Simulation summary

Task: estimate the r²SCAN result for Ir1 La1 P1 (P213, no. 198).
Answer: electrons per atom (filled shells, P 3p) 3.5 and band centre from the Fermi level (filled shells, P 3p) -4.56 eV

Task: estimate the r2SCAN+rVV10 result for Lu5 Rb1 Te8 (C2/m, no. 12).
Answer: electrons per atom (filled shells, Rb 4p) 6.0, band centre from the valence band top (filled shells, Rb 4p) -11.72 eV, electrons per atom (filled shells, Lu 5d) 1.9, electrons per atom (filled shells, Lu 4f) 14, band centre from the valence band top (filled shells, Lu 4f) -5.07 eV and electrons per atom (filled shells, Te 5s) 1.7